Simulation summary

According to DFT (PBEsol), MgNi6As4 (space group P-6m2) has a volume per atom of 13.2 Å^3/atom.

At the r2SCAN meta-GGA level, tellurobismuthite (Bi$_2$Te$_3$) (+2.4% uniaxial strain along [0001], other dimensions held) shows a direction-averaged hole mass m$_h$ (harmonic mean) of 0.279 m0. Experiment gives unstrained Bi2Te3 (R-3m) a hole mass of 0.21 m_e (300 K).

At the r²SCAN+rVV10 level, C20H16Br2 (space group P-1) (+0.75% biaxial strain in the (001) plane) (remark: doubtful) shows an electron band mass of 1.58 m0.

At the HSE12s level, cubic CoPdTi$_6$ (space group Pm-3, #200) shows a lowest optical phonon frequency at Γ (imaginary shown as negative) of -130.5 cm-1.